Calculations on a neutral S vacancy in Sc4SeS2 (R-3m) (28-atom cell, from the pure elements) with r2SCAN yield a ΔEf of 4.80 eV.
With r2SCAN+SOC, we obtain for a neutral missing Se atom (site 2 of 4) in InBi4Se7 (P-3m1) (pure-element reservoirs, 36-atom supercell) (remark: doubtful: it includes the strain energy of another functional's geometry) a ΔEf of 0.72 eV.
With r2SCAN, we obtain for a neutral S vacancy in Ga2SSe2 (Cc) (30-atom cell, from the pure elements) a ΔEf of 1.77 eV.
With HSE06, we obtain for a neutral missing N atom (site 4 of 6) in BaWN3 (P1) (pure-element reservoirs, 30-atom supercell) (remark: doubtful: it includes the strain energy of another functional's geometry) a ΔEf of 2.58 eV.
With r2SCAN+D3(BJ), we obtain for neutral antisite Pt on the Ir sublattice in Zr2IrPt3Si4 (P-4m2) (pure-element reservoirs, 40-atom supercell) a ΔEf of 0.49 eV.
With rMS-RPBEl, we obtain for a neutral missing N atom (site 1 of 6) in HfZr4NbN6 (P3m1) (pure-element reservoirs, 36-atom supercell) (remark: doubtful: it includes the strain energy of another functional's geometry) a ΔEf of 2.88 eV.
With PET-OMAD-S (machine-learned potential), we obtain for a neutral missing Ge atom (site 2 of 3) in La2NiAu3Ge4 (P-4m2) (pure-element reservoirs, 30-atom supercell) a ΔEf of 0.38 eV.
With PBEsol+D3(BJ), we obtain for a neutral Sb vacancy in Bi2Sb2Se3Te3 (C2/m) (30-atom cell, from the pure elements) (remark: doubtful: it includes the strain energy of another functional's geometry) a ΔEf of 2.75 eV.
Calculations on a neutral missing C atom (next to 2 Nb and 4 Ta) in Ta5Nb2MoC8 (C2/m) (pure-element reservoirs, 32-atom supercell) with r2SCAN yield a ΔEf of 0.79 eV.
With HSE06, we obtain for a neutral missing Zn atom in Ba2ZnO2Cl2 (C2/m) (pure-element reservoirs, 28-atom supercell) a ΔEf of 5.09 eV.
With MACE-MPA-0 (machine-learned potential), we obtain for neutral antisite Pd on the Ga sublattice in MnPd2Ga (P4/mmm) (pure-element reservoirs, 32-atom supercell) a ΔEf of 0.20 eV.
With MACE-MPA-0 (machine-learned potential), we obtain for neutral antisite Si on the Fe sublattice (14-fold site) in Fe6BSi2 (P31m) (pure-element reservoirs, 27-atom supercell) a ΔEf of 0.27 eV.
Calculations on neutral antisite Se on the Te sublattice in Ge4S2SeTe (R3m) (pure-element reservoirs, 32-atom supercell) with SCAN+rVV10 (remark: doubtful: it includes the strain energy of another functional's geometry) yield a ΔEf of -0.36 eV.
Calculations on a neutral Zr-on-In antisite in Heusler ZrAu2In (Fm-3m) (32-atom cell, from the pure elements) with N12 (remark: doubtful: it includes the strain energy of another functional's geometry) yield a ΔEf of 0.22 eV.
Calculations on a neutral missing P atom in Pd8Zn2P (P4/mmm) (pure-element reservoirs, 44-atom supercell) with GAM (remark: doubtful: it includes the strain energy of another functional's geometry) yield a ΔEf of 2.89 eV.
With rVV10, we obtain for a neutral S-on-Sn antisite (next to 3 S and 3 Se) in Sn2Ge2S3Se5 (P3m1) (36-atom cell, from the pure elements) a ΔEf of 1.93 eV.